Calculated properties

r²SCAN gives Sr3ZnGa2 (space group Cmmm) a reflectance at 450 nm of 60 %, a reflectance at 550 nm of 61 %, a reflectance at 633 nm of 65 % and a reflectance at 650 nm of 65 %.

r²SCAN gives Hf2Ni2P3 (space group C2/m) a reflectance at 450 nm of 44 %, a reflectance at 550 nm of 46 %, a reflectance at 633 nm of 48 % and a reflectance at 650 nm of 49 %.

r²SCAN predicts that intermetallic BaRhZn4 (space group Pmma, no. 51) has a reflectance at 450 nm of 51 %, a reflectance at 550 nm of 51 %, a reflectance at 633 nm of 60 % and a reflectance at 650 nm of 61 %.

r²SCAN predicts that intermetallic Zr3Co2AuAl3 (space group P-62m, no. 189) has a reflectance at 450 nm of 56 %, a reflectance at 550 nm of 58 %, a reflectance at 633 nm of 58 % and a reflectance at 650 nm of 58 %.

r²SCAN gives intermetallic YRu2Ga3 (space group Cmcm, no. 63) a reflectance at 450 nm of 42 %, a reflectance at 550 nm of 51 %, a reflectance at 633 nm of 57 % and a reflectance at 650 nm of 58 %.

r²SCAN gives the lanthanum nickel silicide LaNi2Si2 (space group I4/mmm, no. 139) a reflectance at 450 nm of 40 %, a reflectance at 550 nm of 40 %, a reflectance at 633 nm of 40 % and a reflectance at 650 nm of 39 %.

r²SCAN predicts that intermetallic Li3Pd3Zn2 (space group R3m, no. 160) has a reflectance at 450 nm of 57 %, a reflectance at 550 nm of 60 %, a reflectance at 633 nm of 65 % and a reflectance at 650 nm of 66 %.

r2SCAN+rVV10 gives Ti2AsSe6 (space group C2/m, no. 12) a reflectance at 450 nm of 30 %, a reflectance at 550 nm of 34 %, a reflectance at 633 nm of 36 % and a reflectance at 650 nm of 36 %.

r²SCAN predicts that the barium zinc indium germanide Ba2Zn3InGe4 (space group P-4m2, no. 115) has a reflectance at 450 nm of 58 %, a reflectance at 550 nm of 52 %, a reflectance at 633 nm of 52 % and a reflectance at 650 nm of 53 %.

r²SCAN predicts that the calcium rhodium zinc silicide CaRh3ZnSi (space group P-6m2, no. 187) has a reflectance at 450 nm of 51 %, a reflectance at 550 nm of 64 %, a reflectance at 633 nm of 63 % and a reflectance at 650 nm of 63 %.

r²SCAN predicts that the rhodium manganese germanide Rh2MnGe (space group P4/mmm, no. 123) has a reflectance at 450 nm of 47 %, a reflectance at 550 nm of 44 %, a reflectance at 633 nm of 47 % and a reflectance at 650 nm of 48 %.

r2SCAN+rVV10 predicts that the barium calcium antimonide Ba3Ca2Sb4 (space group C2/m, no. 12) has a reflectance at 450 nm of 39 %, a reflectance at 550 nm of 40 %, a reflectance at 633 nm of 37 % and a reflectance at 650 nm of 36 %.